With HSE06, we obtain for KCuThSe3 [Cmcm] a calculated smallest valence-to-conduction band separation at the same k-point of 2.56 eV, a calculated E_g (with SOC) of 2.44 eV and a calculated min. direct gap (incl. SOC) of 2.53 eV. Calculations on rhombohedral ordered Hg0.5Zn0.5Te [#160] with HSE06 yield a calculated smallest valence-to-conduction band separation at the same k-point of 0.85 eV, a calculated E_g (with SOC) of 0.54 eV and a calculated min. direct gap (incl. SOC) of 0.54 eV.